First-principles data

CH₂* on Ru(0001) with C5H5 preadsorbed at 1.9 nm⁻², 1.59 nm² cell / rev-vdW-DF2 / shortest bond from adsorbate C to surface Ru 2.06 Å / shortest bond from adsorbate H to surface Ru 1.82 Å / longest C-H bond length within the adsorbate 1.22 Å
a shorted capacitor of wurtzite Al0.67Sc0.33N (0001) on Mo(110) and under Ti-ended TiN(111), 8 cation planes thick, ordered alloy with zigzag chains of the rarer cation, bcc Mo and rock-salt TiN strained to fit the film, abrupt single-domain model, polarized toward the top interface / LDA on r2SCAN+rVV10 geometries (remark: the same calculation in HSE06 missed its lab check; the top electrode is strained by up to 5.6%) / electron barrier (interface that the polarization points away from) 0.85 eV / electron barrier (interface that the polarization points toward) 1.44 eV / hole barrier (interface that the polarization points away from) 2.02 eV / hole barrier (interface that the polarization points toward) 1.42 eV
a free-standing (011) film of 8 cation layers cut from polar orthorhombic (Pca21) Hf0.5Zr0.5O2, polar axis c, Hf and Zr in alternate planes, with 3 × (O replaced by 2 F) on each face per 37 Å² cell / r2SCAN on r2SCAN+rVV10 geometries (remark: not checked against measurements) / vacuum level at the polarization's positive face minus that at its negative face -0.36 eV
Mg,Ta-codoped polar orthorhombic ZrO₂ (Pca2₁) with 6.25% Mg and 12.5% Ta on the cation sites, stress-free, one quasi-random Zr26Ta4Mg2O64 cell, uniform polarization reversal with the polar and spacer layers swapping roles / r²SCAN (remark: not checked against measurements) / energy of the reversed state relative to the start, with the dopants left in place 0.1 meV per formula unit / spontaneous polarization (half the charge switched along c) 49.6 μC/cm²
ZB gallium(III) arsenide, sulfur–carbon defect pair (S_As–C_As), in its lowest form at each charge / HSE06 / relaxation volume (charge 0) -30.6 Å³ / slope of the formation energy with tensile biaxial strain in the (001) plane (charge 0, minimum over orientations) 150 meV/% / slope of the formation energy with tensile biaxial strain in the (001) plane (charge 0, maximum over orientations) 162 meV/% / slope of the formation energy with tensile strain under uniaxial stress along [110] (charge 0, minimum over orientations) 65 meV/% / slope of the formation energy with tensile strain under uniaxial stress along [110] (charge 0, maximum over orientations) 85 meV/%
amorphous oxide with a metal composition of In:Ga:Zn = 3:1:1, O atom (bonded to 3 In; to 2 In and 1 Zn without the defect; 2.13 Å from the defect) at interstitial H (charge -1; as H on metal; nearest metals Zn at 1.6 Å, In at 1.9 Å, In at 3.0 Å, In at 3.4 Å and In at 3.5 Å) / r²SCAN (remark: such values missed their lab check; a learned potential made the glass; usually not the lowest form at this charge) / quadrupole coupling C_Q of ¹⁷O 4.09 MHz / field-gradient asymmetry η 0.40
clean monoclinic ZrO₂(1̄11) surface, N atom (bonded to 2 C and Zr; one of 2 alike) of intact adsorbed Zr(NEtMe)4, coverage 0.75 per nm² / r2SCAN ΔSCF on r2SCAN+rVV10 geometries (remark: its lab check passed, but had no case like this) / core-level N 1s binding energy (from the vacuum level of the adsorbate-free surface, calibrated to one measured line) 402.17 eV
dititanium nitride [P4₂/mnm, no. 136], Br trapped at a vacancy of Ti / PBEsol on rescaled r2SCAN geometries (remark: not checked against measurements) / log10 of the vacancies per host atom needed to trap half of the Br (100 °C) -47.6 / log10 of the vacancies per host atom needed to trap half of the Br (400 °C) -26.5 / log10 of the vacancies per host atom needed to trap half of the Br (800 °C) -16.7
a regular Ge-Ge bond with added H near the interface of GeO2 on Ge(001) (model 2), 0.0 Å into the Ge from interface 1 / HSE06 (remark: one site in one model) / net spin moment (charge state -1) 0.00 μB / length of the H atom's shortest bond, to Ge (charge state -1) 1.545 Å / intrinsic atomic orbital (IAO) charge of the H atom (charge state -1) -0.08 e
nickel monosilicide [Pnma, no. 62], randomly placed Sb atoms on Si sites, 12.0 per 100 lattice sites, or 24% of the Si sites / r2SCAN on PBEsol geometries (remark: a cell changed shape, which a film might not allow) / rough share of the projected density of states at the Fermi level (on Ni) 80 % / rough share of the projected density of states at the Fermi level (on Si) 14 % / rough share of the projected density of states at the Fermi level (on Sb) 7 %
bare Mo(110), band of the up-and-down vibration of H bonded to three Mo (mixed with the in-plane vibration of H bonded to three Mo; one mode per cell) at the reacting site after the step SiHMe3 → SiMe3* + H*, 1.1 nm² cell / PBEsol (remark: not checked against measurements; the product may have lower forms) / infrared intensity (per cell, field normal to the surface) 0.2 km/mol
bare amorphous Al₂O₃ substrate, surface Al atom (bonded to 4 O, and to Cl of the adsorbate; 1.0 Å below the adsorbate-free surface's top heavy atom) beside reacted ZrCl4 (split into Cl3Zr (on Al and O) and Cl (on Al)), coverage 0.90 per nm² / r2SCAN ΔSCF on r2SCAN+rVV10 geometries (remark: its lab check passed, but had no case like this; one small patch, and a learned potential made the glass; other products may be lower) / core-level Al 2p3/2 binding-energy shift (relative to the substrate's own line) 0.35 eV / initial-state part of the Al 2p3/2 shift (relative to the substrate's own line) 0.43 eV / final-state (screening) part of the Al 2p3/2 shift (relative to the substrate's own line) -0.08 eV
monoclinic HfO2 [P21/c], La on Hf's site next to interstitial Cu, charge -1, spin 1/2, about C1 symmetry, nucleus: La with 7 O at 2.24 to 2.46 Å, part of the defect, 3.05 Å from the atom with the most spin / r2SCAN on HSE06 geometries (remark: this charge is never the stable one) / net spin on the atom (in its Voronoi cell) 0.000 electrons
indium zinc oxide (amorphous, 2 In per 1 Zn), O atom (neighbours In at 2.05 Å (which has 6 O), In at 2.09 Å (5 O), In at 2.13 Å (6 O), In at 2.45 Å (6 O)), defect-free, quenched sample 3, 1 eV broadening, energy scale calibrated to ZnO's measured peak / LAK with a full core hole on r2SCAN geometries (remark: such values missed their lab check; a learned potential made the glass) / onset of the O K-edge absorption (where the cross-section reaches 0.25 Mb) 531.65 eV / centroid of the O K-edge absorption (over 528 to 548 eV) 538.51 eV / peak energy of the O K-edge absorption (1st of 3 peaks) 533.7 eV / peak energy of the O K-edge absorption (2nd of 3 peaks) 537.3 eV / peak energy of the O K-edge absorption (3rd of 3 peaks) 539.2 eV
OH-terminated α-cristobalite SiO₂(101) with 4.9 single Si-OH groups per nm², band of the bend of OH bonded to Si (mixed with the Si-O stretch of OH bonded to Si; motion of the slab's own bonds; the higher in wavenumber of 2 such; 2 modes per cell) at the reacting site before the step O-SiMe3* + HfCl4 → O-HfCl3* + SiMe3Cl (earlier: SiMe3(NMe2) binds at O-H and loses NMe2 as HNMe2), 1.6 nm² cell / r2SCAN+rVV10 (remark: such values missed their lab check in r2SCAN+rVV10) / harmonic wavenumber of the band's lowest mode 964 cm-1 / harmonic wavenumber of the band's highest mode 984 cm-1
bare In0.5Ga0.5As(110), recoil ejection of Ga from the surface, kick 50° from the outward normal at a random open azimuth to the Ga atom, which has 3 Ga-As bonds to the surface and lies 0.84 Å below the highest atom, 1.46 nm² cell at 0 K / r2SCAN molecular dynamics (remark: not checked against measurements) / outward kinetic energy left to the Ga once it has escaped (estimated after a recoil of 11.49 eV) 0.11 eV / outward kinetic energy left to the Ga once it has escaped (estimated after a recoil of 12.4 eV) 0.45 eV / outward kinetic energy left to the Ga once it has escaped (estimated after a recoil of 13.21 eV) 0.76 eV
the reaction hfac* → CF3C(O)CC(CF3)O* + H* on Rh(100), hfac: hexafluoroacetylacetonate / r2SCAN+rVV10//rev-vdW-DF2 (remark: not checked against measurements) / reaction energy (each species adsorbed separately) -0.37 eV
magnesia [Fm3̄m, no. 225], iron-on-magnesium substitution, charge +2, spin 2, about D4h symmetry, nucleus: Mg with 6 O at 2.06 to 2.16 Å, 4.25 Å from the atom with the most spin, mean of 2 alike / r2SCAN on HSE06 geometries / quadrupole coupling eQVzz/h of ²⁵Mg 2.07 MHz / net spin on the atom (in its Voronoi cell) 0.007 electrons
ZnF₂ (110), reaction Zn(tfac)* + F* + Htfac(g) → Zn(tfac)2* + HF(g) (tfac = trifluoroacetylacetonate) at a top Zn atom (originally bonded to 5 F), 1.65 nm² cell / ωB97M-V//r2SCAN+rVV10 (remark: not checked against measurements; a state may be metastable) / reaction energy of the ligand's uptake 0.13 eV
Si(110) surface with each topmost Si atom bonded to one H atom, etch step (*Si)(*SiH)2Si• + SF6(g) → (*Si)(*SiH)2SiF + SF5(g) (the dangling bond taking F from SF6), 1.25 nm² cell / r2SCAN+rVV10 / length of the new Si-F bond in the product 1.62 Å
gallium zinc oxide (amorphous, 1 Ga per 1 Zn), O atom (bonded to 1 Ga and 2 Zn; 2.05 Å from the defect) at interstitial H (charge -1; as a hydroxyl; nearest metals Zn at 2.4 Å, Zn at 2.5 Å, Ga at 2.6 Å, Ga at 2.8 Å and Zn at 3.0 Å) / r²SCAN (remark: such values missed their lab check; a learned potential made the glass; metals trap two of the electrons; includes a lasting rearrangement of the glass) / quadrupole coupling C_Q of ¹⁷O 4.80 MHz / field-gradient asymmetry η 0.53
ordered Ga₀.₂₅Al₀.₇₅P [P4̄3m, no. 215], carbon-on-phosphorus substitution, an ordered alloy / DD-RSH-CAM / distance from the C atom to its nearest neighbour, Al (charge -1) 2.00 Å / displacement of the C atom from the lattice site (charge -1) 0.02 Å
O-vacancy defect in a-In-Ga-Zn-O of metal composition In:Ga:Zn = 2:1:3 (atomic), mean over sites / HSE06 (relaxed in HSE06) (remark: a learned potential made the glass; not checked against measurements) / lowest single-hop barrier (charge +2, the vacancy moves) 0.61 eV
reaction IrCp(CO)2* → Ir(CO)2* + (Cp)* on Ir(111) precovered with 5.6 NH per nm², 1.61 nm² cell / harmonic transition-state theory on optB88-vdW//rev-vdW-DF2 (remark: the same calculation in rev-vdW-DF2 missed its lab check on clean surfaces' barriers; the layer has a lower arrangement that the search missed; the barrier may be too high, as the path starts above the reactants' lowest state; counts from the reactant's rearranged layer; the top may be too high, as its layer is in a higher form than the reactant's; the search may have missed a lower arrangement of the layer; no saddle was found on the path; may be too fast, as any rise to the separated fragments isn't counted) / log10 of the reaction probability per collision from the gas (300 °C, if the layer doesn't block it) -4.8